crystal & symmetry & method & density of states within about 0.4 eV of the Fermi energy [states/eV per atom] \\
\hline
B2GaSb3 & P3m1, No. 156 & DFT (PBEsol) & 0.161 \\